DFT results

r2SCAN meta-GGA predicts that Ti7V2Sn2C6N2 (space group No. 164) (remark: the magnetic order is undecided) has a largest atomic moment of 0.27 μB, a magnetisation of 0.08 T, a size of the spin polarisation at Fermi level of 33 % and a lead of parallel spins over the best other order of 0.7 meV per magnetic atom.

revTPSS predicts that Cu2RuCl5 (space group No. 8) (remark: the magnetic order is undecided) has a largest atomic moment of 0.41 μB, a magnetisation of 0.07 T, a size of the spin polarisation at Fermi level of 70 % and a lead of parallel spins over the best other order of 6 meV per magnetic atom.